Computed values

L21 AlVFe<sub>2</sub> | r2SCAN | share of the positive part of the expansion at 300 K that modes with a negative Grüneisen parameter cancel, by r2SCAN: 0.00 % | mean linear thermal expansion at 300 K in the full quasi-harmonic approximation by r2SCAN: 6.8 10⁻⁶/K | thermal pressure coefficient with every mode excited by r2SCAN: 5.47 MPa/K
antiperovskite AlLu<sub>3</sub>C | r2SCAN | share of the positive part of the expansion at 300 K that modes with a negative Grüneisen parameter cancel, by r2SCAN: 0.00 % | mean linear thermal expansion at 300 K in the full quasi-harmonic approximation by r2SCAN: 7.6 10⁻⁶/K
Ni<sub>4</sub>Mn in I4/m, No. 87 | r2SCAN | share of the positive part of the expansion at 300 K that modes with a negative Grüneisen parameter cancel, by r2SCAN: 0.00 % | mean linear thermal expansion at 300 K in the full quasi-harmonic approximation by r2SCAN: 12.3 10⁻⁶/K